First-principles data

DFT-LDA gives monoclinic GeSnSSe in No. 8 a K0 of 39 GPa.

PET-OMat-S (machine-learned potential) predicts that Mn8C3N in C2/m has a K0 of 147 GPa.